Computed values

silanol-terminated SiO2 (α-cristobalite, (101) face) with 4.9 single ≡Si–OH sites per nm², C atom (in C4H9Cl2HfO; bonded to O and 3 C) of the adsorbed product of the step O-HfCl3* + tBuOH → O-HfCl2(OtBu)* + HCl (earlier: HfCl4 binds at O-H and loses Cl as HCl), coverage 0.61 per nm² by HSE06 ΔSCF on r²SCAN+rVV10 geometries (remark: its lab check passed, but had no case like this; the product may have lower forms) => C 1s binding energy (referenced to the vacuum level of the adsorbate-free surface, calibrated to one measured line) 292.13 eV
amorphous indium gallium zinc oxide with an atomic ratio of In:Ga:Zn = 1:1:4, O atom (bonded to 1 In and 3 Zn; 3.87 Å from the defect) at interstitial H (charge +1; as a hydroxyl; nearest metals Ga at 2.4 Å, Zn at 2.6 Å, In at 2.6 Å, Ga at 3.1 Å and Ga at 3.5 Å) by HSE06 on r²SCAN geometries (remark: such values missed their lab check; a learned potential made the glass; the sign means little, as η is near 1) => C_Q (e²qQ/h) of ¹⁷O -2.60 MHz
H-covered InP(110) at a coverage of 12.2 H atoms/nm², starting from the clean surface, 1.47 nm² cell by r²SCAN+rVV10 (remark: a rebuilt layer, which a real surface needn't reach; from a provisional projection) => ⟨ICOHP⟩ of intact P–In back bonds, before modification, surface P sites taking up 1 added H -4.73 eV, final-state average ICOHP of the unbroken back bonds to In of surface P atoms having 1 added H neighbors -4.34 eV
supported Ti_3 cluster on SiC(0001) (4H polytype, one terminal H on every top Si site), lowest form found, including any reaction with the surface by r²SCAN+rVV10 (remark: it reacts with the surface, and a lower structure may well be missing) => shortest Ti-Ti bond length in the cluster 2.58 Å, shortest distance to a surface H atom 1.85 Å, cluster net charge from Bader analysis 3.71 e, net Hirshfeld spin moment of the cluster 0.0 μ_B, energy to detach the cluster from the support with its shape held frozen (positive if bound) 7.59 eV
gas-phase reaction AsH2(CF3) → AsH2 + CF3 by CCSD(T)//PBE0-D3(BJ) => bond dissociation enthalpy at 298 K 265.2 kJ mol⁻¹
beta-Si3N4, Nb_Si defect, net spin 0 μB at charge +1 and 1 μB at charge 0 by HSE06 (remark: such barriers missed their lab check, and real ones can be far lower) => E_b (Marcus), electron capture, q = +1 2.18 eV, ΔE_b for hole capture, q = 0 (classical, from potential energy curves along the configuration coordinate) 1.27 eV, Marcus activation energy for hole capture by the defect in charge state 0 1.18 eV
the reaction SiH2F2* → SiHF2* + H* on Si-terminated NbSi2(10-12) by rev-vdW-DF2 (remark: this method missed its lab check) => intrinsic activation energy of the surface step, from the adsorbed reactant 0.07 eV, E_TS relative to the gas-phase reactant -0.78 eV
AgCl(C2H4)(g) dissociating to AgCl(g) and C2H4(g) by CCSD(T)//ωB97X-D3(BJ) (remark: not checked against measurements) => bond dissociation energy (BDE) at 0 K 1.17 eV
CH3CH2CH2CH3/TiSi(210) (Si termination, lattice parameters b < c < a) by optB88-vdW//rev-vdW-DF2 (remark: the same calculation in rev-vdW-DF2 missed its lab check on binding energies) => harmonic ΔG_ads at 200 °C, 10 Pa 0.60 eV, harmonic ΔG_ads at 300 °C, 10 Pa 0.83 eV, harmonic ΔG_ads at 400 °C, 10 Pa 1.06 eV
clean AlN(10-10) with adsorbed C2H4, coverage 1.08 per nm², intact by rev-vdW-DF2//r²SCAN+rVV10 (remark: not checked against measurements) => adsorption energy (negative if bound) -1.57 eV
CaCu5-type LaCu5 (space group P6/mmm) by r²SCAN + Boltzmann transport (remark: this method missed its lab check; the phonons aren't converged) => electron-phonon resistivity at 673 K along [100] 74.4 micro-ohm cm, electrical resistivity due to phonon scattering at 673 K, current along c 33.2 micro-ohm cm, direction-averaged phonon-limited resistivity at 673 K 52.6 micro-ohm cm
aqueous conversion of [Pb(C6H5O7)(H2O)2]⁻ (roughly square pyramidal, singlet, ligand bound by 1 alcohol OH and 2 carboxyl O, protonated at coordinated alcohol O) to [Pb(C6H5O7)]⁻ (trigonal pyramidal, singlet, ligand bound by 1 alcohol OH and 2 carboxyl O, protonated at coordinated alcohol O), balanced by liquid water; ligand, in any protonation state: citrate by PBE0-D3(BJ)/SMD//B3LYP-D4 with no outer waters (remark: not checked against measurements) => Gibbs energy change under standard-state conditions at 25 °C -9.7 kJ mol⁻¹
amorphous ternary oxide containing gallium and zinc in a mole ratio of 1 to 1, Zn atom (bonded to 4 O; 3.14 Å from the defect) at an O vacancy holding one H (charge -1; as H on metal; the missing O was bonded to 2 Ga and 2 Zn; nearest metals Ga at 1.5 Å, Ga at 1.6 Å, Zn at 1.9 Å, Zn at 2.4 Å and Zn at 2.9 Å) by r2SCAN (remark: not checked against measurements; a learned potential made the glass; metals trap two of the electrons, and in HSE06 such forms are almost never as stable as charge +1; without the cell's charged background, about 0.2 eV higher per unit of positive charge; with the core hole its sign may differ) => initial-state ΔBE(Zn 1s) vs. the Zn mean in the defect-free film 0.16 eV, change in the atom's initial-state Zn 1s binding energy on introducing the defect 0.00 eV
AlH2(hfac)* on Cu(111), hfac: hexafluoroacetylacetonate by detailed balance with unit sticking on optB88-vdW//rev-vdW-DF2 (remark: the same calculation in rev-vdW-DF2 missed its lab check on binding energies; a bond is so stretched that an adsorbate may be little more than its pieces) => log10 of the rate constant for desorption in s⁻¹ at 200 °C 3.6, log10 of the rate constant for desorption in s⁻¹ at 300 °C 6.1, log10 of the rate constant for desorption in s⁻¹ at 400 °C 7.8
gaseous HCHO, name: formaldehyde by binary-encounter-Bethe (BEB) theory on Hartree-Fock orbitals with an ωB97M-V threshold (remark: not checked against measurements) => incident electron energy at maximum ionization cross section 90 eV
gas-phase dissociation RhCp(chd)⁻ (rearranged) → RhCp⁻ + chd, chd: 1,3-cyclohexadiene by ωB97M-V//ωB97X-D3(BJ) (remark: not checked against measurements; the ion is at best metastable) => energy of dissociation at 0 K 2.37 eV